Simulation summary

crystal & system & theory & remark & result \\
\hline
hydroxylated monoclinic HfO$_{2}$(-111) surface (2.3 terminal OH/nm², 2.3 bridging OH/nm²) & Hf atom (in ClHHfO; bonded to O and Cl, and to 2 O of the surface) of the adsorbed product of the step (O)2HfCl2* + H2O → (O)2HfCl(OH)* + HCl (earlier: HfCl4 binds at O-H and loses Cl as HCl, then the grafted group loses Cl as HCl to another O-H), coverage 0.76 per nm² & r²SCAN on r²SCAN+rVV10 geometries & the product may have lower forms & Hf Bader charge (ground state) 2.47 e; Bader charge of Hf with the core hole (hole charge included) 2.59 e; number of electrons gained by the adsorbate on core-hole formation from Bader analysis, which overestimates the charge transfer 0.55 \\
sandwich of non-crystalline HfO$_{2}$ between TiN(001) slabs (oxygen content raised by 5.2 atoms per nm²) & Hf atom (bonded to 6 O at 1.96 to 2.45 Å; 5.5 Å into the amorphous HfO2 from the electrode's outer plane) in a stack & r2SCAN meta-GGA & one small model of the interface; the stack has a lower, rebuilt form & Hf Bader charge (ground state) 2.72 e; screening charge (electrons gained) on the core-hole atom in bands within roughly 1 eV of E$_{F}$ 0.21 \\
Hf on Ti's site in amorphous Ti42C17N41 & mean over sites & r2SCAN meta-GGA & a learned potential made the glass & atoms-in-molecules (AIM) charge on Hf 2.16 e; atoms-in-molecules (AIM) volume of Hf 11.0 Å3; μ(Hf) 0.0 μB; nearest-neighbour distance from Hf 2.06 Å \\
amorphous Si$_{3}$N$_{4}$ (NH$_{2}$: 4.3 nm⁻², NH: 4.3 nm⁻²) & Hf atom (bonded to 4 N, and to N of the surface) of intact adsorbed Hf(NMe2)4, coverage 0.86 per nm² & r²SCAN on r²SCAN+rVV10 geometries & one small patch, and a learned potential made the glass; the surface is metastable, as it has a lower form; a bond of the surface opens & Hf Bader charge (ground state) 2.36 e; Bader charge of Hf with the core hole (hole charge included) 2.36 e; number of electrons gained by the adsorbate on core-hole formation from Bader analysis, which overestimates the charge transfer 0.19 \\